{"formula": "gas-phase reaction MgCp2 + H2O → MgCp(OH) + CpH", "xc": "CCSD(T)//PBE0-D3(BJ)", "remark": "not checked against measurements; the saddle lies below the separated products; the barrier from the reactants' complex may be much higher", "enthalpy of activation, ΔH‡, at T = 298 K for a single step, with separated reactants as the zero of enthalpy [kJ mol⁻¹]": 27.4}
{"formula": "the gas-phase reaction AgCl → Ag + Cl", "xc": "a collision-limit estimate on r²SCAN-D4//PBE0-D3(BJ)", "remark": "not checked against measurements", "common logarithm of an upper bound on the high-pressure-limit rate constant in s⁻¹ at 200 °C": -19.9, "common logarithm of an upper bound on the high-pressure-limit rate constant in s⁻¹ at 300 °C": -13.8, "common logarithm of an upper bound on the high-pressure-limit rate constant in s⁻¹ at 400 °C": -9.6}
{"formula": "CH3CCH* + O* -> CH2CCH* + OH* on Mo (110)", "xc": "harmonic transition-state theory on rev-vdW-DF2", "remark": "this method missed its lab check on barriers", "log10 k_fwd (s⁻¹ per site, unit coverages) at 200 °C": -4.1, "log10 k_fwd (s⁻¹ per site, unit coverages) at 300 °C": -1.2, "log10 k_fwd (s⁻¹ per site, unit coverages) at 400 °C": 0.9, "log10 of the backward rate constant in site⁻¹ s⁻¹ at 300 °C and unit coverages": 9.4}
{"formula": "silicon-I", "case": "N_i center, net spin 1 μB at charge 0 and 0 μB at charge -1, in a metastable form at charge -1", "xc": "HISS", "remark": "this method missed its lab check", "acceptor ionization energy (-1/0) [eV]": 1.37, "acceptor level (-1/0) below Ec [eV]": 0.05}
{"formula": "the reaction cyclo[C(C)CHCHCHCH]* + O* → cyclo[C(C)CCHCHCH]* + OH* on Rh(211)", "xc": "optB88-vdW//rev-vdW-DF2", "remark": "the same calculation in rev-vdW-DF2 missed its lab check", "E_act vs. separately adsorbed reactants [eV]": 1.47}
{"formula": "a shorted capacitor of tetragonal (P4mm) PbTiO3 (001) between SrO-ended SrVO3(001) electrodes", "case": "17 cation planes thick, ending in TiO2, cubic perovskite SrVO3 strained to fit the film, abrupt single-domain model, planes counted from the interface that the polarization points away from", "xc": "r²SCAN+rVV10", "remark": "not checked against measurements", "N(EF) in cation plane 13 [per eV per cation]": 0.33, "N(EF) in cation plane 14 [per eV per cation]": 0.0052, "N(EF) in cation plane 15 [per eV per cation]": 0.61, "N(EF) in cation plane 16 [per eV per cation]": 0.0075, "N(EF) in cation plane 17 [per eV per cation]": 0.64}
{"formula": "wurtzite Ga0.75Sc0.25N with La on 2.08% of the cation sites", "case": "stress-free, one quasi-random Ga35Sc12LaN48 cell", "xc": "r2SCAN", "remark": "not checked against measurements", "unit-cell dimension a [Å]": 3.289, "c lattice parameter [Å]": 5.228}
{"formula": "the gas-phase dissociative ionization e⁻ + MoCl(PMe3)2 → MoCl(PMe3)⁺ + PMe3 + 2 e⁻", "xc": "ωB97M-V//ωB97X-D3(BJ)", "remark": "not checked against measurements", "0 K thermochemical threshold energy [eV]": 7.34}